Simulation summary

Cu2MgSiTeSe3 [Cm, No. 8] was studied in r2SCAN, where its shear modulus equals 25 GPa and its Young's modulus equals 66 GPa.

Sc3AsTe2 [R-3m, No. 166] was studied in r2SCAN+rVV10, where its shear modulus equals 48 GPa and its Young's modulus equals 119 GPa.